Crystal & Symmetry & Case & Functional & Result \\
\hline
CaCuN & P4$_2$/mmc & (001) slab & r2SCAN meta-GGA & E$_{surf}$ 1.33 J/m^2 \\
Sc6WN8 & Fm-3m & - & r2SCAN meta-GGA & magnetization M 0.00 μB/atom \\